{"formula": "ordered Mg0.5Cd0.5CuO2", "sg": "Cmmm, No. 65", "xc": "PBEsol", "density of states within about 0.4 eV of the Fermi level [states/eV per atom]": 0.390, "highest zone-centre vibration of the computed cell [cm⁻¹]": 553.5}
{"formula": "K2IrBr6 (potassium hexabromoiridate)", "sg": "C2/m, No. 12", "xc": "HSE06", "remark": "doubtful: it includes the strain energy of another functional's geometry", "formation energy [eV/atom]": -1.10}
{"formula": "ordered HfSb0.25As0.5P0.25", "sg": "P-6m2, No. 187", "case": "indium replacing antimony (In_Sb), 1 out of 4", "xc": "HSE06", "remark": "doubtful", "substitution energy [eV]": 1.69}
{"formula": "Sc3Hf3MnBi2 intermetallic", "sg": "P-62m, No. 189", "case": "neutral hafnium monovacancy (V_Hf), 27 atoms per supercell", "xc": "PBEsol+DMFT", "largest lasting moment of a d shell in the paramagnet [μB]": 0.591, "largest instantaneous moment of a d shell [μB]": 2.108}
{"formula": "Zr5Ge4", "sg": "P63/mcm", "case": "Sc substituting for Zr (8-fold site), 1 in 20", "xc": "optB88-vdW", "remark": "doubtful: it includes the strain energy of another functional's geometry", "substitution energy [eV]": 0.17}
{"formula": "thallium cadmium indium bromide TlCdInBr6", "sg": "P312, No. 149", "xc": "SG4", "hole mass (harmonic mean over directions) [m_e]": 0.805}
{"formula": "SnGeTe2", "sg": "C2", "case": "Sb substituting for Sn (site 2 of 3), 1 in 9", "xc": "HSE06", "remark": "doubtful: it includes the strain energy of another functional's geometry", "substitution energy [eV]": 1.15}
{"formula": "Ba2GeSe4", "sg": "P21/m, No. 11", "case": "lead replacing germanium (Pb_Ge), 1 out of 4", "xc": "LDA", "remark": "doubtful: it includes the strain energy of another functional's geometry", "substitution energy [eV]": 1.24}